First-principles data

[rev-vdW-DF2] atomic H on the N-terminated ε-TaN(10-11) surface, H coverage 9.5 atoms/nm² (8 per cell), most weakly bound adatom at its most stable site, the rest staying adsorbed: maximum displacement of a substrate atom due to all H atoms in the supercell = 0.21 angstrom, H-induced host strain energy (supercell total for all H atoms) = 1.22 eV
[rev-vdW-DF2] N absorbed interstitially just under the Sc-terminated ScSi(010) surface, axes c < a < b, the most weakly bound atom of an adsorbed layer of 10.3 N atoms/nm² (6 per cell), with the others left on the surface, most stable site up to 2.15 Å deep: maximum displacement of a substrate atom due to all N atoms in the supercell = 0.94 angstrom, N-induced host strain energy (supercell total for all N atoms) = 4.39 eV
[rev-vdW-DF2] subsurface interstitial Cl under the Ti(0001) surface, 1.9 Cl atoms/nm², most stable site 2.15 to 4.3 Å deep (remark: magnetic, but relaxed without spin): maximum host-atom displacement = 0.41 angstrom, elastic strain energy stored in the host lattice = 1.00 eV
[rev-vdW-DF2] O adsorbed on Al-terminated NiAl(100), O coverage 10.6 atoms/nm² (7 per cell), most weakly bound adatom at its most stable site, the rest staying adsorbed (remark: the layer reconstructs the surface, and other reconstructions may be lower; metastable, as a structure with a displaced host atom lies lower): maximum displacement of a substrate atom due to all O atoms in the supercell = 1.72 angstrom, O-induced host strain energy (supercell total for all O atoms) = 3.24 eV